Calculated properties

Si₂ON₂ [Cmc2₁], Pd at an interstitial site | r²SCAN | Bader charge of the Pd atom (defect charge +1) 0.50 e | Bader charge of the Pd atom (defect charge 0) 0.02 e | Bader charge of the Pd atom (defect charge -2) -0.94 e
zincblende AlAs, substitutional Pd on the Al site | r²SCAN | Bader charge of the Pd atom (defect charge -2) -0.19 e
ZrO₂ [P4₂/nmc], substitutional Pd on the Zr site | r²SCAN | Bader charge of the Pd atom (defect charge -4) 0.09 e
alpha-Si3N4 [P31c], Pd on Si's site, on the 6c site with 4 N neighbours at a mean 1.74 Å | r²SCAN | Bader charge of the Pd atom (defect charge +2) 1.23 e | Bader charge of the Pd atom (defect charge +1) 1.16 e | Bader charge of the Pd atom (defect charge -3) 0.29 e | Bader charge of the Pd atom (defect charge -4) -0.15 e
alpha-Al₂O₃, substitutional Pd on the Al site | r²SCAN | Bader charge of the Pd atom (defect charge +1) 1.50 e | Bader charge of the Pd atom (defect charge 0) 1.26 e | Bader charge of the Pd atom (defect charge -1) 1.00 e | Bader charge of the Pd atom (defect charge -2) 0.53 e | Bader charge of the Pd atom (defect charge -3) -0.06 e
α-PdCl2(110), top Pd atom (originally bonded to 4 Cl) carrying 1 CO, 1.55 nm² cell | r2SCAN+rVV10 | Bader charge of the Pd atom 0.74 e | total Bader charge of the ligands 0.08 e | outward displacement of the Pd atom 0.93 Å | length of the Pd atom's shortest bond to the surface 2.34 Å | number of the Pd atom's remaining bonds to the surface 3
alpha-Ga₂O₃, substitutional Pd on the Ga site | r²SCAN | Bader charge of the Pd atom (defect charge +1) 1.51 e | Bader charge of the Pd atom (defect charge 0) 1.28 e | Bader charge of the Pd atom (defect charge -1) 1.03 e
ordered Ge₀.₂₅Si₀.₇₅ [P-4m2], substitutional Pd on the Ge site, an ordered alloy | r²SCAN (remark: may be far off, from a poor partition) | Bader charge of the Pd atom (defect charge +1) -0.97 e | Bader charge of the Pd atom (defect charge 0) -1.02 e | Bader charge of the Pd atom (defect charge -1) -1.07 e
ferroelectric orthorhombic HfO₂, Pd at an interstitial site | r²SCAN | Bader charge of the Pd atom (defect charge +4) 1.35 e | Bader charge of the Pd atom (defect charge +2) 0.76 e | Bader charge of the Pd atom (defect charge +1) 0.45 e | Bader charge of the Pd atom (defect charge 0) 0.09 e | Bader charge of the Pd atom (defect charge -2) -0.71 e | Bader charge of the Pd atom (defect charge -3) -0.92 e